Relaxed structures from a DFT study of Si on Ga's site at the Ga core of the 90° Shockley partial in GaP (F-43m)

They can include metastable forms and reference structures, such as a clean host or a free molecule. Learned potentials proposed many of the starting structures, and made any amorphous part.

The defect in the dipole's cell (Ga287P288Si, net moment 1 μB), relaxed in r2SCAN:
576
Lattice="18.8726 -18.9398 0.0166 21.1277 18.9398 -0.0294 0 0 15.4207" pbc="T T T"
Ga 21.847 -15.374 0.012
P 21.748 -13.012 0.009
Ga 17.303 -12.219 0.009
P 10.558 -9.858 0.017
P 17.276 -9.852 0.008
P 23.921 -9.835 0.004
Ga 19.508 -9.067 0.008
P 19.547 -6.703 0.01
P 26.161 -6.712 0.008
Ga 28.38 -5.958 0.026
Ga 8.265 -5.876 0.014
Ga 15.1 -5.901 0.002
Ga 21.777 -5.91 0.01
P 28.442 -3.594 0.024
P 8.175 -3.513 0.013
P 15.228 -3.538 -0.001
P 21.904 -3.546 0.011
Ga 3.655 -2.754 0.011
Ga 17.501 -2.757 0.008
Ga 24.139 -2.752 0.011
P 17.837 -0.407 0.009
Ga 1.049 0.4 0.011
Ga 20.073 0.402 0.001
P 34.079 2.711 -0.008
P 7.355 2.777 0
P 20.337 2.759 0.004
Ga 16.014 3.627 0.028
Ga 22.583 3.561 0.006
P 22.686 5.923 0.003
P 29.431 5.865 0.024
P 16.08 5.958 0.003
Ga 18.292 6.729 0.002
Ga 24.929 6.703 0.008
Ga 31.677 6.686 -0.005
P 11.674 9.034 0.005
P 18.297 9.077 0.001
P 24.958 9.071 -0.001
Ga 13.883 9.801 0.016
Ga 20.509 9.871 -0.005
Ga 27.194 9.864 0.008
P 20.465 12.229 -0.013
P 27.166 12.235 -0.008
Ga 16.051 12.94 -0.017
Ga 22.68 13.022 -0.015
P 22.567 15.382 -0.027
P 3.297 -0.4 0.067
Ga 7.588 0.389 0.054
P 13.787 2.913 0.051
Ga 29.42 3.473 0.075
P 13.858 12.139 0.05
Ga 30.668 -2.902 0.198
Ga 13.388 0.573 0.248
P 31.281 -0.608 0.673
Ga 11.173 0.571 1.295
P 33.33 -0.61 1.616
P 11.769 -3.429 1.79
P 10.625 2.868 1.829
P 16.322 -16.17 1.928
Ga 18.539 -15.368 1.936
P 18.428 -13.009 1.935
P 25.037 -12.977 1.916
Ga 13.912 -12.252 1.936
Ga 20.644 -12.219 1.935
P 13.91 -9.864 1.932
P 20.614 -9.859 1.934
P 27.215 -9.853 1.92
Ga 16.154 -9.067 1.938
Ga 22.828 -9.06 1.935
Ga 29.434 -9.132 1.934
Ga 9.44 -9.03 1.949
P 29.43 -6.801 1.946
P 16.196 -6.692 1.942
P 22.863 -6.704 1.936
P 9.449 -6.631 1.937
Ga 18.446 -5.913 1.94
Ga 25.081 -5.921 1.936
Ga 11.708 -5.819 1.874
P 25.187 -3.562 1.938
P 4.822 -3.53 1.946
P 18.576 -3.547 1.945
Ga 33.761 -2.929 1.909
Ga 14.122 -2.709 1.907
Ga 20.829 -2.747 1.937
P 21.155 -0.394 1.922
P 27.739 -0.446 1.908
Ga 23.431 0.402 1.89
Ga 37.754 0.41 1.884
P 4.076 2.765 1.921
P 17.053 2.756 1.933
P 23.702 2.758 1.922
Ga 32.832 3.434 1.92
Ga 25.989 3.515 1.936
Ga 6.241 3.618 1.893
Ga 19.271 3.56 1.935
Si 12.721 3.665 1.896
P 32.795 5.84 1.913
P 12.764 5.923 1.926
P 19.366 5.919 1.93
P 26.057 5.894 1.928
Ga 14.999 6.702 1.936
Ga 21.589 6.718 1.931
Ga 8.357 6.754 1.877
P 14.973 9.041 1.948
P 21.615 9.081 1.925
P 28.336 9.064 1.935
Ga 17.184 9.835 1.93
Ga 23.843 9.874 1.925
P 17.144 12.189 1.924
P 23.811 12.24 1.916
Ga 19.343 12.999 1.915
Ga 26.041 13.044 1.921
P 19.232 15.358 1.898
Ga 21.424 16.168 1.898
P 21.106 18.529 1.9
Ga 31.636 -6.078 2.016
Ga 27.41 -2.802 1.96
Ga 7.053 -2.687 1.978
P 14.644 -0.389 1.978
Ga 4.443 0.407 1.979
Ga 16.843 0.39 1.96
P 30.497 2.662 2.041
Ga 28.314 6.669 1.962
P 31.615 -3.756 2.122
P 6.73 -0.331 2.102
Ga 29.942 0.354 2.328
P 11.297 -0.348 3.518
P 36.599 -0.415 3.749
Ga 34.296 0.378 3.696
P 12.812 -6.632 3.834
Ga 10.743 -2.653 3.767
P 24.426 -0.403 3.848
Ga 1.068 0.404 3.837
P 34.045 2.731 3.826
P 13.715 2.796 3.756
P 7.303 2.887 3.827
Ga 36.291 3.548 3.819
Ga 15.962 3.565 3.834
Ga 9.489 3.682 3.795
P 9.459 6.009 3.8
P 11.673 9.063 3.847
P 24.977 9.088 3.848
P 20.457 12.217 3.843
P 27.218 12.289 3.844
Ga 22.67 13.012 3.84
P 22.551 15.371 3.829
Ga 18.122 16.169 3.816
P 19.651 -16.173 3.861
Ga 21.855 -15.373 3.867
P 15.066 -13.025 3.859
P 21.746 -13.016 3.863
Ga 17.299 -12.228 3.861
Ga 23.946 -12.219 3.859
P 10.558 -9.868 3.87
P 17.278 -9.862 3.861
P 23.911 -9.868 3.861
Ga 19.508 -9.073 3.862
Ga 26.116 -9.093 3.854
Ga 12.791 -9.028 3.853
P 26.124 -6.756 3.864
P 19.551 -6.71 3.862
Ga 28.339 -6.044 3.871
Ga 15.079 -5.875 3.868
Ga 21.777 -5.91 3.863
Ga 8.335 -5.776 3.871
P 28.362 -3.726 3.879
P 21.904 -3.551 3.862
P 34.841 -3.624 3.864
P 15.178 -3.502 3.877
P 8.352 -3.36 3.873
Ga 3.632 -2.764 3.862
Ga 24.135 -2.756 3.867
Ga 17.473 -2.743 3.869
P 3.296 -0.405 3.861
P 17.827 -0.393 3.92
Ga 13.505 0.369 3.865
Ga 20.084 0.4 3.873
Ga 26.67 0.355 3.855
P 27.078 2.711 3.885
P 20.35 2.759 3.858
Ga 22.598 3.555 3.854
P 29.428 5.85 3.911
P 16.053 5.915 3.867
P 22.699 5.923 3.853
Ga 11.664 6.731 3.867
Ga 18.272 6.701 3.857
Ga 24.942 6.711 3.853
Ga 31.676 6.672 3.851
P 18.286 9.055 3.854
Ga 13.888 9.804 3.886
Ga 20.499 9.858 3.851
Ga 27.219 9.898 3.856
P 13.868 12.134 3.917
Ga 16.047 12.961 3.857
Ga 30.517 -2.905 4.035
Ga 29.401 3.452 3.973
Ga 7.72 0.575 4.101
P 30.067 -0.644 4.455
Ga 9.934 0.571 5.171
P 27.82 -0.521 5.686
P 33.475 -0.465 5.694
Ga 37.725 0.399 5.694
P 10.519 2.817 5.689
Ga 12.704 3.595 5.75
P 21.117 18.542 5.73
P 16.3 -16.177 5.779
Ga 18.525 -15.379 5.787
P 18.419 -13.017 5.791
P 25.04 -12.979 5.796
Ga 13.941 -12.219 5.787
Ga 20.638 -12.227 5.791
P 20.607 -9.865 5.792
P 27.222 -9.854 5.779
P 13.923 -9.843 5.777
Ga 16.164 -9.06 5.787
Ga 22.821 -9.067 5.787
Ga 29.438 -9.119 5.798
Ga 9.438 -9.034 5.798
P 29.434 -6.783 5.806
P 16.205 -6.694 5.783
P 22.851 -6.713 5.792
P 9.448 -6.636 5.796
Ga 18.45 -5.914 5.788
Ga 25.068 -5.935 5.792
Ga 11.703 -5.819 5.779
P 4.8 -3.556 5.782
P 18.579 -3.554 5.786
P 25.159 -3.586 5.801
P 11.754 -3.423 5.776
Ga 20.827 -2.754 5.787
Ga 27.364 -2.809 5.78
Ga 33.737 -2.831 5.781
Ga 7.016 -2.7 5.783
Ga 14.073 -2.669 5.818
P 21.144 -0.402 5.793
Ga 4.289 0.4 5.818
Ga 16.675 0.403 5.832
Ga 23.379 0.408 5.782
P 4.076 2.77 5.778
P 17.002 2.758 5.775
P 23.681 2.764 5.79
Ga 19.243 3.546 5.774
Ga 25.953 3.545 5.79
Ga 32.904 3.527 5.796
Ga 6.256 3.614 5.783
P 12.758 5.939 5.772
P 19.358 5.91 5.783
P 26.043 5.915 5.789
P 32.838 5.9 5.776
Ga 8.364 6.746 5.75
Ga 14.97 6.702 5.798
Ga 21.585 6.705 5.779
Ga 28.298 6.691 5.814
P 14.983 9.044 5.809
P 21.612 9.07 5.776
P 28.33 9.077 5.79
Ga 17.19 9.833 5.783
Ga 23.84 9.86 5.775
P 17.155 12.182 5.776
P 23.803 12.225 5.766
Ga 19.346 13.009 5.768
Ga 26.03 13.025 5.766
P 19.233 15.371 5.75
Ga 21.427 16.178 5.754
Ga 31.638 -6.037 5.858
P 31.611 -3.704 5.926
P 6.477 -0.383 5.858
P 14.372 -0.304 5.931
P 30.675 2.676 5.91
Ga 31.307 0.372 6.134
P 9.79 -0.376 7.375
Ga 10.398 -2.671 7.617
Ga 26.726 0.363 7.593
Ga 34.553 0.374 7.577
Ga 9.49 3.632 7.634
P 19.645 -16.174 7.715
Ga 21.85 -15.375 7.718
P 15.071 -13.012 7.718
P 21.749 -13.012 7.718
Ga 17.303 -12.219 7.721
Ga 23.944 -12.186 7.713
P 10.555 -9.863 7.728
P 17.274 -9.853 7.72
P 23.923 -9.837 7.714
Ga 12.797 -9.053 7.708
Ga 19.505 -9.069 7.719
Ga 26.137 -9.062 7.707
P 12.837 -6.671 7.687
P 19.541 -6.706 7.722
P 26.161 -6.713 7.717
Ga 28.378 -5.956 7.73
Ga 8.263 -5.879 7.724
Ga 15.095 -5.895 7.71
Ga 21.769 -5.913 7.72
P 21.885 -3.553 7.723
P 28.435 -3.597 7.727
P 34.839 -3.648 7.694
P 8.173 -3.517 7.722
P 15.218 -3.529 7.705
Ga 3.655 -2.754 7.72
Ga 17.492 -2.754 7.714
Ga 24.113 -2.75 7.714
P 17.821 -0.404 7.713
P 24.439 -0.403 7.702
P 36.755 -0.421 7.663
Ga 1.052 0.401 7.72
Ga 20.055 0.403 7.702
P 27.077 2.719 7.704
P 34.079 2.713 7.707
P 7.335 2.776 7.695
P 20.324 2.759 7.709
P 13.812 2.887 7.691
Ga 16.004 3.61 7.714
Ga 22.573 3.558 7.711
Ga 36.303 3.564 7.693
P 29.425 5.846 7.736
P 16.078 5.95 7.72
P 22.683 5.921 7.713
P 9.462 5.971 7.664
Ga 11.669 6.72 7.698
Ga 18.285 6.724 7.712
Ga 24.926 6.703 7.716
Ga 31.668 6.678 7.704
P 11.671 9.053 7.701
P 18.3 9.075 7.712
P 24.956 9.071 7.709
Ga 13.879 9.817 7.737
Ga 20.51 9.869 7.704
Ga 27.193 9.861 7.717
P 20.466 12.229 7.696
P 27.164 12.233 7.701
Ga 16.05 12.947 7.699
Ga 22.681 13.021 7.695
P 22.568 15.382 7.683
Ga 18.127 16.15 7.685
P 3.299 -0.399 7.776
Ga 7.588 0.391 7.76
Ga 29.39 3.443 7.785
P 13.854 12.159 7.772
Ga 30.653 -2.892 7.909
Ga 13.379 0.589 7.943
P 31.246 -0.598 8.406
Ga 11.157 0.582 9.006
P 33.312 -0.6 9.33
P 11.768 -3.428 9.5
P 10.554 2.829 9.538
P 16.329 -16.168 9.639
Ga 18.546 -15.367 9.646
P 18.429 -13.009 9.645
P 25.041 -12.98 9.626
Ga 13.908 -12.254 9.646
Ga 20.646 -12.222 9.645
P 13.906 -9.865 9.642
P 20.614 -9.861 9.644
P 27.219 -9.857 9.629
Ga 16.15 -9.065 9.648
Ga 22.828 -9.066 9.645
Ga 29.439 -9.134 9.641
P 29.432 -6.805 9.647
P 22.858 -6.71 9.645
P 9.448 -6.632 9.647
Ga 18.437 -5.912 9.65
Ga 25.075 -5.93 9.642
Ga 11.707 -5.817 9.584
P 25.164 -3.573 9.64
Ga 33.746 -2.917 9.627
Ga 27.381 -2.816 9.648
Ga 14.117 -2.696 9.617
Ga 20.809 -2.749 9.647
P 27.662 -0.455 9.581
P 21.093 -0.393 9.648
Ga 23.344 0.409 9.613
Ga 37.769 0.413 9.6
P 4.073 2.765 9.631
P 17.037 2.759 9.641
P 23.675 2.761 9.64
Ga 32.828 3.428 9.631
Ga 25.965 3.526 9.64
Ga 6.239 3.614 9.601
Ga 19.254 3.556 9.644
Ga 12.713 3.673 9.609
P 32.789 5.835 9.624
P 19.363 5.917 9.64
P 26.047 5.901 9.643
P 12.768 5.998 9.636
Ga 8.364 6.747 9.587
Ga 14.983 6.72 9.644
Ga 21.584 6.716 9.64
P 21.615 9.08 9.634
P 28.334 9.061 9.644
Ga 17.193 9.847 9.64
Ga 23.842 9.874 9.635
P 17.153 12.197 9.635
P 23.812 12.24 9.626
Ga 19.35 13.003 9.625
Ga 26.041 13.045 9.631
P 19.24 15.36 9.61
Ga 21.43 16.17 9.61
P 21.117 18.532 9.614
Ga 9.437 -9.031 9.659
P 16.188 -6.689 9.652
Ga 31.628 -6.052 9.741
P 4.824 -3.529 9.655
P 18.559 -3.546 9.657
Ga 7.056 -2.685 9.688
P 14.63 -0.378 9.688
Ga 4.446 0.408 9.688
Ga 16.828 0.395 9.668
Ga 28.308 6.665 9.667
P 14.989 9.059 9.657
P 6.733 -0.329 9.811
P 30.48 2.643 9.762
P 31.585 -3.717 9.86
Ga 29.831 0.35 10.038
P 11.312 -0.351 11.233
Ga 34.304 0.383 11.394
P 12.81 -6.631 11.545
Ga 10.749 -2.647 11.479
P 36.604 -0.413 11.457
Ga 1.077 0.406 11.55
Ga 26.596 0.374 11.476
P 34.051 2.734 11.534
P 13.743 2.766 11.538
Ga 36.298 3.551 11.528
Ga 9.475 3.661 11.476
P 9.466 5.998 11.507
P 22.556 15.371 11.539
Ga 18.126 16.171 11.525
P 19.656 -16.173 11.574
Ga 21.861 -15.375 11.581
P 15.067 -13.023 11.568
P 21.746 -13.019 11.574
Ga 17.3 -12.227 11.57
Ga 23.948 -12.226 11.567
P 10.557 -9.867 11.58
P 17.276 -9.861 11.569
P 23.91 -9.875 11.571
Ga 19.507 -9.073 11.57
Ga 26.116 -9.107 11.561
Ga 12.79 -9.027 11.563
P 26.118 -6.77 11.571
P 19.546 -6.71 11.571
Ga 28.339 -6.091 11.577
Ga 15.075 -5.868 11.58
Ga 21.773 -5.914 11.57
Ga 8.336 -5.774 11.581
P 28.326 -3.772 11.565
P 21.891 -3.554 11.569
P 34.843 -3.621 11.569
P 15.169 -3.494 11.593
P 8.355 -3.358 11.584
Ga 3.636 -2.763 11.572
Ga 24.119 -2.764 11.565
Ga 17.464 -2.739 11.585
P 3.304 -0.404 11.574
P 17.805 -0.388 11.64
P 24.379 -0.406 11.551
Ga 13.519 0.387 11.598
Ga 20.056 0.405 11.603
P 27.066 2.711 11.589
P 20.33 2.763 11.578
P 7.283 2.889 11.55
Ga 15.951 3.547 11.563
Ga 22.579 3.562 11.569
P 16.05 5.904 11.568
P 22.693 5.928 11.566
P 29.424 5.853 11.621
Ga 18.264 6.696 11.565
Ga 24.936 6.717 11.566
Ga 31.674 6.673 11.56
Ga 11.668 6.75 11.554
P 11.668 9.08 11.568
P 18.289 9.052 11.563
P 24.975 9.092 11.561
Ga 13.888 9.806 11.589
Ga 20.5 9.856 11.562
Ga 27.218 9.9 11.564
P 13.872 12.138 11.624
P 20.46 12.216 11.553
P 27.219 12.29 11.554
Ga 16.051 12.963 11.566
Ga 22.673 13.012 11.551
Ga 29.396 3.459 11.683
Ga 30.443 -2.925 11.792
Ga 7.72 0.582 11.81
P 29.873 -0.618 12.325
Ga 9.939 0.571 12.871
P 27.813 -0.603 13.241
P 33.438 -0.467 13.368
Ga 37.729 0.401 13.401
P 10.519 2.82 13.388
Ga 8.365 6.741 13.444
P 21.12 18.541 13.439
P 16.303 -16.177 13.488
Ga 18.528 -15.379 13.497
P 18.419 -13.017 13.5
P 25.039 -12.979 13.51
Ga 13.945 -12.216 13.496
Ga 20.638 -12.228 13.501
P 20.606 -9.867 13.501
P 27.221 -9.858 13.491
P 13.925 -9.84 13.487
Ga 16.166 -9.059 13.496
Ga 22.819 -9.073 13.495
Ga 29.439 -9.127 13.519
Ga 9.439 -9.032 13.508
P 29.434 -6.79 13.527
P 16.206 -6.692 13.492
P 22.847 -6.718 13.5
P 9.448 -6.634 13.507
Ga 25.064 -5.955 13.499
Ga 18.452 -5.913 13.498
Ga 11.704 -5.818 13.491
P 4.801 -3.555 13.493
P 18.582 -3.552 13.497
P 25.137 -3.604 13.502
P 11.753 -3.423 13.492
Ga 27.351 -2.911 13.48
Ga 20.831 -2.752 13.501
Ga 33.734 -2.833 13.48
Ga 7.018 -2.699 13.493
Ga 14.072 -2.674 13.545
P 21.151 -0.399 13.51
Ga 4.293 0.4 13.533
Ga 23.386 0.414 13.499
P 4.077 2.769 13.499
P 16.998 2.76 13.512
P 23.678 2.768 13.499
Ga 19.239 3.549 13.504
Ga 25.949 3.547 13.494
Ga 32.918 3.536 13.502
Ga 6.256 3.614 13.506
Ga 12.703 3.594 13.457
P 12.758 5.938 13.469
P 19.356 5.912 13.495
P 26.044 5.916 13.498
P 32.842 5.907 13.485
Ga 14.971 6.698 13.491
Ga 21.583 6.709 13.493
Ga 28.298 6.697 13.524
P 14.985 9.039 13.51
P 21.612 9.072 13.49
P 28.329 9.081 13.499
Ga 17.191 9.831 13.488
Ga 23.839 9.863 13.488
P 17.158 12.18 13.482
P 23.804 12.227 13.479
Ga 19.349 13.008 13.476
Ga 26.031 13.026 13.476
P 19.237 15.37 13.457
Ga 21.431 16.178 13.463
Ga 31.639 -6.05 13.563
P 31.609 -3.711 13.633
P 6.481 -0.382 13.571
Ga 16.674 0.404 13.56
P 30.685 2.695 13.618
P 14.376 -0.309 13.662
Ga 31.296 0.394 13.891
P 9.794 -0.362 15.089
Ga 10.4 -2.666 15.332
Ga 26.862 0.38 15.338
Ga 34.535 0.366 15.264
Ga 9.505 3.645 15.32
P 19.643 -16.174 15.428
P 15.072 -13.012 15.428
Ga 23.941 -12.183 15.423
Ga 12.801 -9.051 15.419
Ga 26.135 -9.063 15.416
P 12.84 -6.671 15.398
P 34.842 -3.652 15.391
P 24.55 -0.405 15.363
P 36.743 -0.423 15.359
P 27.113 2.732 15.395
Ga 36.303 3.562 15.401
P 9.454 5.976 15.374
Ga 11.663 6.699 15.385
Ga 18.128 16.149 15.387
